With ωB97M-V//ωB97X-D3(BJ), we obtain for the gas-phase dissociative electron attachment e⁻ + Ru(PhEt)(cod) → Ru(PhEt)⁻ + cod (PhEt: ethylbenzene, cod: 1,5-cyclooctadiene) (remark: not checked against measurements) a thermodynamic threshold (T = 0 K) of 3.32 eV.